Computed values

Calculations on tetragonal AcGaN in P4/nmm with HSE06 yield a computed band gap of 0.0 eV.
With r2SCAN+rVV10, we obtain for monoclinic HgCN5H2 in P2_1/c a computed band gap of 3.6 eV.
Calculations on ZrTiAs2 in P63mc with r2SCAN yield a computed band gap of 0.0 eV.
With HSEsol, we obtain for monoclinic Pb11GaSn4Te16 in Cm a computed band gap of 0.0 eV.
Calculations on monoclinic PbNiF4 in P2_1/c with HSE06 yield a computed band gap of 5.5 eV.
Calculations on monoclinic Ag2Ga2Al7BS16 in C2 with DD-r2SCANH with spin-orbit coupling yield a computed band gap of 3.4 eV.
Calculations on hexagonal Sr3(BO3)As in P6_3/mmc with HSE06 yield a computed band gap of 2.8 eV.
Calculations on orthorhombic CuMg2InS4 in Pmn2_1 with HSE06 yield a computed band gap of 2.5 eV.